Computed values

Within HISS, rhombohedral rubidium scandium telluride (RbScTe2) (R-3m) is found to have a conduction-band effective mass of 0.54 m_e.
monoclinic Pb4SSe2Te (C2/m) was studied in PBEsol, where its volume equals 29 A^3/atom.
Ir_Co in C15 Co2Ta (1 out of 16) was studied in HSE06 (remark: doubtful: the cell isn't fully relaxed), where its energy of substitution equals -1.7 eV.
orthorhombic Fe-Ir-Co compound FeIrCo4 (Pmmm) was studied in r2SCAN (remark: not the ground state; doubtful: it includes the strain energy of another functional's geometry), where its enthalpy of formation equals 0.0 eV atom⁻¹.
Within AM05, tetragonal Ga-Mg-Bi compound GaMgBi2 (P4/mmm) (remark: doubtful: it includes the strain energy of another functional's geometry) is found to have a ΔH_mix relative to GaBi3 (Pm-3m) and GaMg3 (Pm-3m) of -57.46 meV per atom.
orthorhombic AsGa3NSb (Imm2) was studied in SevenNet-0 (machine-learned potential) (remark: without LO-TO splitting), where its ω_max(Γ) equals 310 cm-1.
Within PET-OMat-S (machine-learned potential), Pt2Cu5 (C2/c) is found to have a bulk modulus B of 168 GPa.
Neutral Te_Se (site 4 of 7) in monoclinic MoSe7TeW3 (Pm) (periodic cell with 24 atoms) was studied in HSE06+D3(BJ), where its calculated largest gap near EF equals 1.304 eV and its calculated gap between the highest occupied and lowest unoccupied levels equals 1.304 eV.
Within r2SCAN, Si_P (site 1 of 5) in trigonal AlAsGa5P5 (P3m1) (1 out of 15) is found to have an energy of substitution of 1.9 eV.
Within HSE06+D3(BJ), a sheet of YbOBr (P4/nmm) (3 layers) (remark: 4f levels left out) is found to have a CBM depth below vacuum of 2.4 eV.
The (001) surface of NiZnAs (P4/nmm) (22.1 Å film) was studied in HSE06, where its electronic density of states near the Fermi level (within about 0.2 eV) equals 0.363 states/eV per atom.
A (100) slab of tetragonal C2SiTi (P-4m2) (7.9 Å slab) was studied in MS-PBEl (remark: doubtful: it includes the strain energy of another functional's geometry), where its γ_surf equals 2.0 J/m².
cubic Co-Pt-Zn compound CoPtZn2 (Fm-3m) was studied in PBEsol (remark: without LO-TO splitting), where its ω_max(Γ) equals 228 cm-1.
Within r2SCAN+D3(BJ), hexagonal BBaF2GaO3 (P63/m) is found to have a calculated largest gap near EF of 6.089 eV and a calculated gap between the highest occupied and lowest unoccupied levels of 6.089 eV.
Within r2SCAN, the (001) surface of Ti2GeO6 (P42/mnm) (17.6 Å film) is found to have a calculated bandgap energy of 1.8 eV.
Within r2SCAN+rVV10, a (110) slab of orthorhombic strontium copper germanide (Sr3Cu2Ge3) (Cmcm) (7.9 Å slab) (remark: doubtful: it includes the strain energy of another functional's geometry) is found to have a γ_surf of 1.0 J/m².